DFT results

| formula | system | theory | remark | core-level Zn 2p3/2 binding energy (from the vacuum level of the adsorbate-free surface, calibrated to one measured line) [eV] |
|---|---|---|---|---|
| hydroxylated wurtzite ZnO(0001) surface with 5.6 OH per nm² in bridge sites | surface Zn atom (bonded to 4 O; 1.3 Å below the adsorbate-free surface's top heavy atom) beside the adsorbed product of the step OH* + N2H4 → NHNH2* + H2O, adsorption density 0.92 nm⁻² | HSE06 ΔSCF on r²SCAN+rVV10 geometries | the slab has an unscreened polarization field; the slab's own field lowers the top's lines by roughly 0.2 eV against the substrate's; its calibration, in a metal, may not carry over; the product may have lower forms | 1024.86 |